Ba3SrCu (space group P21/m) was studied in DFT-r2SCAN, where its electron occupation of the 5p subshell per barium atom equals 6.0, its normalized first moment of the occupied Ba 5p projected density of states about EF equals -14.57 eV, its electron occupation of the 3d subshell per copper atom equals 9.9 and its normalized first moment of the occupied Cu 3d projected density of states about EF equals -2.78 eV. LaZn2Si2 (space group I4/mmm) was studied in DFT-r2SCAN, where its electron occupation of the 5d subshell per lanthanum atom equals 2.5, its normalized first moment of the occupied La 5d projected density of states about EF equals -3.09 eV, its electron occupation of the 4f subshell per lanthanum atom equals 0.2, its normalized first moment of the occupied La 4f projected density of states about EF equals -1.80 eV, its electron occupation of the 3d subshell per zinc atom equals 9.9 and its normalized first moment of the occupied Zn 3d projected density of states about EF equals -8.11 eV. La2PtTe (space group R3m) was studied in r2SCAN+rVV10, where its electron occupation of the 5d subshell per lanthanum atom equals 2.0, its normalized first moment of the occupied La 5d projected density of states about EF equals -2.74 eV, its electron occupation of the 4f subshell per lanthanum atom equals 0.2, its normalized first moment of the occupied La 4f projected density of states about EF equals -2.65 eV, its electron occupation of the 5d subshell per platinum atom equals 8.9 and its normalized first moment of the occupied Pt 5d projected density of states about EF equals -3.73 eV. Within DFT-r2SCAN, Ta2Nb6W (space group P-1) is found to have an electron occupation of the 5d subshell per tantalum atom of 3.9, a normalized first moment of the occupied Ta 5d projected density of states about EF of -1.67 eV, an electron occupation of the 4d subshell per niobium atom of 4.3, a normalized first moment of the occupied Nb 4d projected density of states about EF of -1.73 eV, an electron occupation of the 5d subshell per tungsten atom of 4.9 and a normalized first moment of the occupied W 5d projected density of states about EF of -1.99 eV. H4B2O4 (space group P21/c) was studied in r2SCAN+rVV10, where its electron occupation of the 1s subshell per hydrogen atom equals 0.4, its occupied H 1s band center relative to the valence band maximum equals -6.90 eV, its electron occupation of the 2p subshell per boron atom equals 1.4, its occupied B 2p band center relative to the valence band maximum equals -3.57 eV, its electron occupation of the 2p subshell per oxygen atom equals 4.9 and its occupied O 2p band center relative to the valence band maximum equals -3.71 eV. Within DFT-r2SCAN, ScZrCo2 (space group P4/mmm) is found to have an electron occupation of the 3d subshell per scandium atom of 2.0, a normalized first moment of the occupied Sc 3d projected density of states about EF of -1.93 eV, an electron occupation of the 4d subshell per zirconium atom of 3.2, a normalized first moment of the occupied Zr 4d projected density of states about EF of -2.30 eV, an electron occupation of the 3d subshell per cobalt atom of 7.8 and a normalized first moment of the occupied Co 3d projected density of states about EF of -2.06 eV. Within DFT-r2SCAN, RbAu3Ga2 (space group Pnma) is found to have an electron occupation of the 4p subshell per gallium atom of 2.5 and a normalized first moment of the occupied Ga 4p projected density of states about EF of -3.78 eV. (C6H12N10)Cl2 (space group P-1) was studied in r2SCAN+rVV10, where its electron occupation of the 3p subshell per chlorine atom equals 5.7 and its occupied Cl 3p band center relative to the valence band maximum equals -1.44 eV. MnCu3 (space group Pm-3m) was studied in DFT-r2SCAN, where its electron occupation of the 3d subshell per manganese atom equals 5.6, its normalized first moment of the occupied Mn 3d projected density of states about EF equals -3.38 eV, its electron occupation of the 3d subshell per copper atom equals 9.8 and its normalized first moment of the occupied Cu 3d projected density of states about EF equals -3.20 eV. HfSnS2 (space group R-3m) was studied in DFT-r2SCAN, where its electron occupation of the 5d subshell per hafnium atom equals 2.9, its electron occupation of the 5s subshell per tin atom equals 1.8, its normalized first moment of the occupied Sn 5s projected density of states about EF equals -6.53 eV, its electron occupation of the 5p subshell per tin atom equals 2.0, its normalized first moment of the occupied Sn 5p projected density of states about EF equals -3.00 eV and its electron occupation of the 3p subshell per sulfur atom equals 4.6. CaSb2F12 (space group C2) was studied in r2SCAN+rVV10, where its electron occupation of the 5s subshell per antimony atom equals 0.6, its occupied Sb 5s band center relative to the valence band maximum equals -6.78 eV, its electron occupation of the 5p subshell per antimony atom equals 0.8, its occupied Sb 5p band center relative to the valence band maximum equals -3.56 eV, its electron occupation of the 2p subshell per fluorine atom equals 5.6 and its occupied F 2p band center relative to the valence band maximum equals -1.55 eV. Within r2SCAN+rVV10, Cd3In2Se6 (space group R3) is found to have an electron occupation of the 4d subshell per cadmium atom of 10, an occupied Cd 4d band center relative to the valence band maximum of -7.79 eV, an electron occupation of the 5s subshell per indium atom of 1.0, an occupied In 5s band center relative to the valence band maximum of -5.94 eV, an electron occupation of the 5p subshell per indium atom of 1.6 and an electron occupation of the 4p subshell per selenium atom of 4.8. Sr2Cu3P4 (space group Ibam) was studied in DFT-r2SCAN, where its electron occupation of the 3d subshell per copper atom equals 9.7, its normalized first moment of the occupied Cu 3d projected density of states about EF equals -3.50 eV, its electron occupation of the 3p subshell per phosphorus atom equals 4.2 and its normalized first moment of the occupied P 3p projected density of states about EF equals -3.83 eV. AcAlF6 (space group R-3m) was studied in DFT-r2SCAN, where its electron occupation of the 3p subshell per aluminum atom equals 0.5, its occupied Al 3p band center relative to the valence band maximum equals -3.39 eV, its electron occupation of the 6d subshell per actinium atom equals 0.8, its occupied Ac 6d band center relative to the valence band maximum equals -2.80 eV, its electron occupation of the 5f subshell per actinium atom equals 0.3 and its occupied Ac 5f band center relative to the valence band maximum equals -2.42 eV. Within DFT-r2SCAN, Cs4CdGe2O7 (space group P-1) is found to have an electron occupation of the 5p subshell per cesium atom of 5.9, an occupied Cs 5p band center relative to the valence band maximum of -7.21 eV, an electron occupation of the 4d subshell per cadmium atom of 9.9, an occupied Cd 4d band center relative to the valence band maximum of -7.10 eV, an electron occupation of the 4s subshell per germanium atom of 0.6 and an occupied Ge 4s band center relative to the valence band maximum of -6.58 eV. Ti12ZnSn3 (space group Pmmm) was studied in DFT-r2SCAN, where its electron occupation of the 3d subshell per titanium atom equals 3.0, its normalized first moment of the occupied Ti 3d projected density of states about EF equals -1.27 eV, its electron occupation of the 3d subshell per zinc atom equals 9.9, its normalized first moment of the occupied Zn 3d projected density of states about EF equals -6.98 eV, its electron occupation of the 5s subshell per tin atom equals 1.4 and its normalized first moment of the occupied Sn 5s projected density of states about EF equals -8.36 eV. PdPt4Zn (space group P-1) was studied in DFT-r2SCAN, where its electron occupation of the 4d subshell per palladium atom equals 9.3, its normalized first moment of the occupied Pd 4d projected density of states about EF equals -2.78 eV, its electron occupation of the 5d subshell per platinum atom equals 9.0, its normalized first moment of the occupied Pt 5d projected density of states about EF equals -3.23 eV, its electron occupation of the 3d subshell per zinc atom equals 10 and its normalized first moment of the occupied Zn 3d projected density of states about EF equals -7.27 eV. Within r2SCAN+rVV10, C10H7N3S2 (space group P21/m) is found to have an electron occupation of the 3p subshell per sulfur atom of 3.8 and an occupied S 3p band center relative to the valence band maximum of -3.34 eV. MoCrFe (space group R-3m) was studied in DFT-r2SCAN, where its electron occupation of the 4d subshell per molybdenum atom equals 5.3, its normalized first moment of the occupied Mo 4d projected density of states about EF equals -2.49 eV, its electron occupation of the 3d subshell per chromium atom equals 5.1, its normalized first moment of the occupied Cr 3d projected density of states about EF equals -2.37 eV, its electron occupation of the 3d subshell per iron atom equals 6.7 and its normalized first moment of the occupied Fe 3d projected density of states about EF equals -2.83 eV. Within DFT-r2SCAN, La2Pd4BiAs3 (space group P-4m2) is found to have an electron occupation of the 6s subshell per bismuth atom of 1.7, a normalized first moment of the occupied Bi 6s projected density of states about EF of -11.30 eV, an electron occupation of the 6p subshell per bismuth atom of 3.1, a normalized first moment of the occupied Bi 6p projected density of states about EF of -3.76 eV, an electron occupation of the 4s subshell per arsenic atom of 1.6 and a normalized first moment of the occupied As 4s projected density of states about EF of -11.37 eV. NiP2 (space group Pnnm) was studied in DFT-r2SCAN, where its electron occupation of the 3d subshell per nickel atom equals 8.7, its normalized first moment of the occupied Ni 3d projected density of states about EF equals -3.54 eV, its electron occupation of the 3p subshell per phosphorus atom equals 3.5 and its normalized first moment of the occupied P 3p projected density of states about EF equals -4.47 eV. C11H17NO6 (space group P21) was studied in r2SCAN+rVV10, where its electron occupation of the 2p subshell per nitrogen atom equals 3.6 and its occupied N 2p band center relative to the valence band maximum equals -4.58 eV. Li3TlPa2Se6 (space group C2/m) was studied in r2SCAN+rVV10, where its electron occupation of the 6s subshell per thallium atom equals 1.9, its occupied Tl 6s band center relative to the valence band maximum equals -4.60 eV, its electron occupation of the 6p subshell per thallium atom equals 1.0, its electron occupation of the 6d subshell per protactinium atom equals 2.4, its electron occupation of the 5f subshell per protactinium atom equals 1.8 and its occupied Pa 5f band center relative to the valence band maximum equals -1.02 eV. Sc6SnBi2Te3 (space group C2/m) was studied in r2SCAN+rVV10, where its electron occupation of the 6s subshell per bismuth atom equals 1.7, its normalized first moment of the occupied Bi 6s projected density of states about EF equals -11.54 eV, its electron occupation of the 6p subshell per bismuth atom equals 4.0, its normalized first moment of the occupied Bi 6p projected density of states about EF equals -2.97 eV, its electron occupation of the 5s subshell per tellurium atom equals 1.7 and its normalized first moment of the occupied Te 5s projected density of states about EF equals -12.68 eV. Tl2PuSnS4 (space group P2/m) was studied in r2SCAN+rVV10, where its electron occupation of the 5s subshell per tin atom equals 1.8, its normalized first moment of the occupied Sn 5s projected density of states about EF equals -5.37 eV, its electron occupation of the 5p subshell per tin atom equals 1.6, its electron occupation of the 3p subshell per sulfur atom equals 4.5 and its normalized first moment of the occupied S 3p projected density of states about EF equals -3.02 eV. KPbPu2Cl8 (space group P2/m) was studied in r2SCAN+U, where its electron occupation of the 3p subshell per potassium atom equals 5.9, its normalized first moment of the occupied K 3p projected density of states about EF equals -14.82 eV, its electron occupation of the 6s subshell per lead atom equals 1.9, its normalized first moment of the occupied Pb 6s projected density of states about EF equals -9.20 eV, its electron occupation of the 6p subshell per lead atom equals 1.0 and its electron occupation of the 6d subshell per plutonium atom equals 1.1. MnFePt2 (space group P4/mmm) was studied in DFT-r2SCAN, where its electron occupation of the 3d subshell per manganese atom equals 5.5, its normalized first moment of the occupied Mn 3d projected density of states about EF equals -3.27 eV, its electron occupation of the 3d subshell per iron atom equals 6.5, its normalized first moment of the occupied Fe 3d projected density of states about EF equals -3.44 eV, its electron occupation of the 5d subshell per platinum atom equals 9.1 and its normalized first moment of the occupied Pt 5d projected density of states about EF equals -3.76 eV. Ag3IrBr2F6 (space group C2/m) was studied in DFT-r2SCAN, where its electron occupation of the 4d subshell per silver atom equals 9.8, its occupied Ag 4d band center relative to the valence band maximum equals -2.25 eV, its electron occupation of the 5d subshell per iridium atom equals 6.2, its occupied Ir 5d band center relative to the valence band maximum equals -4.34 eV, its electron occupation of the 4p subshell per bromine atom equals 5.4 and its occupied Br 4p band center relative to the valence band maximum equals -2.64 eV. Na2U2PuSe6 (space group C2/m) was studied in r2SCAN+rVV10, where its electron occupation of the 4p subshell per selenium atom equals 4.6 and its occupied Se 4p band center relative to the valence band maximum equals -3.04 eV. Within r2SCAN+U, Ac3Cu2CmO8 (space group P4mm) is found to have an electron occupation of the 3d subshell per copper atom of 9.3, a normalized first moment of the occupied Cu 3d projected density of states about EF of -4.38 eV, an electron occupation of the 6d subshell per actinium atom of 1.1, a normalized first moment of the occupied Ac 6d projected density of states about EF of -2.66 eV, an electron occupation of the 5f subshell per actinium atom of 0.4 and a normalized first moment of the occupied Ac 5f projected density of states about EF of -2.04 eV. Within r2SCAN+rVV10, C8H8N4S (space group P-1) is found to have an electron occupation of the 2p subshell per carbon atom of 2.6, an occupied C 2p band center relative to the valence band maximum of -5.25 eV, an electron occupation of the 1s subshell per hydrogen atom of 0.6, an occupied H 1s band center relative to the valence band maximum of -6.71 eV, an electron occupation of the 2p subshell per nitrogen atom of 3.3 and an occupied N 2p band center relative to the valence band maximum of -5.87 eV. Within r2SCAN+rVV10, C13H12ClCuN9S (space group Cmc21) is found to have an electron occupation of the 3d subshell per copper atom of 9.3, an occupied Cu 3d band center relative to the valence band maximum of -2.42 eV, an electron occupation of the 2p subshell per carbon atom of 2.6, an occupied C 2p band center relative to the valence band maximum of -5.69 eV, an electron occupation of the 2p subshell per nitrogen atom of 3.7 and an occupied N 2p band center relative to the valence band maximum of -5.72 eV.